Computed values

Compound & Symmetry & System & Theory & Remark & Result \\
\hline
A15 Ti3Pt (100) surface & - & outermost layer Ti, subsurface Ti2Pt and, on the other side, outermost layer Ti2Pt, subsurface Ti & r2SCAN meta-GGA & - & average surface energy 2.24 J m⁻²; tensile surface stress averaged over both faces and all in-plane directions 2.5 N/m \\
double perovskite NiMnSc2O6 (010) surface & - & outermost layer O, subsurface O and Sc & r2SCAN+U & - & specific surface energy 1.74 J m⁻² \\
Ca3WO6 & P21/c & neutral Ca vacancy, site 2a at 0 0 0, Ca-rich & r2SCAN meta-GGA & - & change in total magnetization 0.0 μ_B \\
Pb0.933Ru0.067Te & Fm-3m & random alloy & HSE06 hybrid DFT & - & computed bandgap 0.74 eV \\
platinum germanide (PtGe2) & Pnnm, #58 & dilute point defect B_{Ge} & r2SCAN meta-GGA & with a chemical potential of 0.0 eV for the replaced atom & solution enthalpy referenced to the pure solute element 1.84 eV \\
ZnSb2F12 (011) surface & P-1, #2 & outermost layer F, subsurface F and F & r2SCAN+rVV10 & - & perpendicular relaxation of the outermost fluorine atoms away from the slab's central plane 0.12 angstrom \\
Sc-Ni-Zn compound Sc3Ni2Zn3 & P-62m, #189 & (11-20) slab, outermost layer Zn, subsurface 2 Sc & r2SCAN meta-GGA & - & workfunction 3.29 eV \\
Cr2(CN2)3 (10-11) surface & R-3c, #167 & outermost layer N, subsurface CN & r2SCAN meta-GGA & - & computed forbidden gap width at the crystal surface 0.81 eV \\
cubic Y2O3 & Ia-3, #206 & Ge_{Y}–Hf_{Y} & r2SCAN meta-GGA & some electrons of Ge_Y(-2) may be the host's own & E_bind (positive means attraction) for Ge_{Y}^{2-} + Hf_{Y}^{+} → (Ge_{Y}–Hf_{Y})^{-} 0.95 eV; E_bind (positive means attraction) for Ge_{Y}^{2-} + Hf_{Y}^{0} → (Ge_{Y}–Hf_{Y})^{2-} 1.00 eV \\
ordered GeSe0.5S0.5 (001) surface & P21/m, #11 & outermost layer Ge, subsurface Se, from the bulk band edges & r2SCAN+rVV10 & - & electron affinity 3.69 eV \\
rubidium manganese oxide (Rb2Mn3O4) & C2/c, #15 & (010) slab, outermost layer 2 Rb (out of Rb2Mn2O2), subsurface 2 O, Mn2O2 (out of Rb2Mn2O2) and Mn, from the bulk band edges & r2SCAN+U & The ionisation energy lies outside the usual range, so it may be wrong & electron affinity -0.05 eV \\
titanium oxide (Ti4O5) & I4/m, #87 & (101) slab, outermost layer O, subsurface Ti & r2SCAN meta-GGA & - & directionally averaged tensile surface stress 1.5 N/m \\
PbZrO3 & Amm2 & O vacancy, site 4e at 0.5 0.23 0.15, in the growth that favours it most & r2SCAN with HSE06 band edges & further charges may be stable; By its imaginary polar vibration the perfect crystal would distort at 0 K, and these numbers are for the undistorted form & midgap formation energy 0.61 eV \\
3C-SiC & F-43m & V on Si's site, in the growth that favours it most & r2SCAN with HSE06 band edges & further charges may be stable & midgap formation energy 2.31 eV \\
Cr-Co compound Cr3Co & Pm-3n, #223 & (111) slab, outermost layer Co, subsurface 3 Cr and, on the other side, outermost layer 3 Cr, subsurface Co & r2SCAN meta-GGA & - & average surface energy 2.53 J m⁻²; tensile surface stress averaged over both faces and all in-plane directions -0.5 N/m \\
Y-Zn compound Y6Zn23 & Fm-3m, #225 & neutral point defect v_{Zn}, at (0.12, 0.12, 0.12), Wyckoff 32f, μ_Zn at the Zn-rich limit & r2SCAN meta-GGA & - & unrelaxed defect formation energy 0.87 eV \\
hexagonal Sb2Te & P-3m1, #164 & dilute limit of Zr doping & r2SCAN+rVV10 & it replaces Sb; with a chemical potential of 0.0 eV for the replaced atom & solution enthalpy referenced to the pure solute element -1.75 eV \\
zirconium molybdenum germanide (ZrMoGe) & Pnma, #62 & (001) slab, outermost layer Zr, subsurface Ge & r2SCAN meta-GGA & - & directionally averaged tensile surface stress 2.8 N/m \\
scandium niobium silicide (Sc2Nb3Si4) & Pnma, #62 & (001) slab, outermost layer Sc2Nb2, subsurface Si & r2SCAN meta-GGA & - & perpendicular relaxation of the outermost niobium atoms away from the slab's central plane -0.15 angstrom; perpendicular relaxation of the outermost scandium atoms away from the slab's central plane -0.24 angstrom \\
rubidium protactinium sulfide (RbPaS3) & Pm-3m, #221 & point defect v_{Pa}, Δμ at the growth limit of lowest defect ΔHf & r2SCAN+rVV10 with HSE06 band edges & - & ΔEf(q = +1) with the Fermi energy at the VBM 2.80 eV; ΔEf(q = 0) with the Fermi energy at the VBM 3.28 eV; ΔEf(q = -1) with the Fermi energy at the VBM 4.00 eV; ΔEf(q = -2) with the Fermi energy at the VBM 5.21 eV; ΔEf(q = -3) with the Fermi energy at the VBM 6.25 eV; ΔEf(q = -5) with the Fermi energy at the VBM 7.94 eV \\
bismuth fluoride (BiF5) & I4/m, #87 & point defect Sb_{Bi} & r2SCAN+rVV10 with HSE06 band edges & - & no. of unpaired electrons for defect charge +1 1; no. of unpaired electrons for defect charge 0 0.00 \\
rubidium sodium sulfide (RbNaS) & P4/nmm, #129 & point defect H_{i} & r2SCAN+rVV10 with HSE06 band edges & - & (+/0) CTL above the VBM 2.00 eV; (+/0) CTL below the CBM 1.46 eV \\
schafarzikite-type MgSb2O4 & - & neutral point defect v_{O}, 8g site at (0.18, 0.68, 0.25), under O-rich conditions & r2SCAN meta-GGA & - & energy of formation 3.93 eV \\
yttrium carbide (Y3C2) & R-3m, #166 & - & r2SCAN+rVV10 & - & layer exfoliation energy 85.5 meV/Å²; exfoliation energy 194 meV/atom; interlayer binding energy for an energetically more favourable stacking 88.9 meV/Å²; density of states D(EF) of the free-standing layer 0.56 per eV per atom; monolayer WF 3.81 eV \\